DFT results

## F-43m InP containing 6.1×10²⁰ cm⁻³ of Tl_In defects (3.12% of In sites), periodically repeated neutral impurity, at the pure host's r2SCAN+rVV10 lattice constants, SOC not included
r²SCAN results
remark: not checked against measurements
electron–dopant scattering potential (rms matrix element × cell volume) for states 0.93 Å⁻¹ apart and 0.90 eV from the band edge: 75 eV Å³

## bare Mo(110) surface, Si atom (in C8H20N2Si; bonded to H and 2 N, and to 2 Mo of the surface) of reacted SiH2(NEt2)2 (split into C8H21N2Si (on Mo) and H (on Mo)), coverage 0.65 × 10¹⁴ cm⁻²
r2SCAN on r2SCAN+rVV10 geometries results
remark: other products may be lower
Bader atomic charge q(Si) in the electronic ground state: 1.97 e
QTAIM charge of Si in the presence of the core hole, including the hole's charge: 1.25 e
extra electrons in the adsorbate's Bader volumes with the core hole relative to the ground state (overestimate of charge transfer): 1.22

## Cu (Fm-3m, no. 225), pair of substitutional Mn and S atoms on the Cu sublattice, cell with 108 lattice sites, actual separation 2.50 Å, nominal site separation 2.53 Å, 4 mutual host neighbours
r²SCAN results
Mn site moment, m(Mn): 3.91 μB
S site moment, m(S): 0.00 μB

## reaction Ru(cymene)(chd)* → Ru(cymene)* + chd* on Ru(0001) precovered with 10.1 H per nm², 1.59 nm² cell, chd: 1,3-cyclohexadiene, cymene: p-cymene
harmonic transition-state theory on optB88-vdW//rev-vdW-DF2 results
remark: the same calculation in rev-vdW-DF2 missed its lab check on clean surfaces' barriers; the layer rearranges into a higher form than its reference, and a lower one may exist; the search may have missed a lower arrangement of the layer; the path may rise further; only an estimate, as no saddle converged; may be too fast, as any rise to the separated fragments isn't counted
log10 of the rate constant of the forward reaction in s⁻¹ at 200 °C: 1.4
log10 of the rate constant of the forward reaction in s⁻¹ at 300 °C: 3.4
log10 of the rate constant of the forward reaction in s⁻¹ at 400 °C: 4.9

## GaAs, N_As–Se_As pair, charge +1, atom: N with 4 Ga at 2.03 to 2.09 Å, part of the defect
r2SCAN ΔSCF results
remark: such values missed their lab check; one k-point can split like atoms by about 0.3 eV
N 1s binding energy minus that of nitrogen substituting for arsenic in charge state 0: 0.29 eV
initial-state term of ΔEB(N 1s) (reference: N on the As site, defect charge 0): 0.28 eV
N 1s XPS shift due to final-state effects (referenced to nitrogen substituting for arsenic in the 0 charge state): 0.01 eV

## rock-salt AlN co-doped with 8.33 at.% Ga and 8.33 at.% La (cation basis), cell and ions relaxed to zero stress, single Al40Ga4La4N48 SQS cell
r2SCAN+rVV10 results
N effective coordination number: 5.2
average length of bonds to N: 2.046 Å

## nucleophilic cleavage by F⁻ of the Si–N bond in the Si(OH)3-NHSiH3 cluster model of Si3N4 in aqueous media, associative attack at 1 molar etchant, with 4 more water molecules included explicitly
ωB97M-V/C-PCM//B3LYP-D4 results
remark: this method missed its lab check
Gibbs free energy of the product complex relative to the separated reactants at 25 °C: -12.4 kJ/mol

## first transition state in the aqueous cleavage of the Si-O bond of SiF3-OTi(OH)3 (a cluster model of a silicate of Ti) by H3PO4, 3 further explicit waters, etchant at 1 mol/L, associative path; at this point: Si-O forms
ωB97M-V/SMD//B3LYP-D4 results
Wiberg bond order between the central Si and the leaving O: 0.80
IAO partial charge of the central Si: 2.04 e
leaving O atom charge (IAO): -0.90 e
Wiberg index of the developing Si···O bond: 0.24